Simulation summary

Rh2 Sc1 Si2 (100) (I4/mmm), slab thickness = 3.9 Å by MGGAC → average DOS within approximately ±0.2 eV of the Fermi level 0.658 states/eV per atom
Cl6 Cr2 In1 (P-31m) by LDA → average DOS within approximately ±0.2 eV of the Fermi level 0.723 states/eV per atom, spin polarization near the Fermi level 100 %, highest spin magnetic moment among all atomic sites 3.241 μB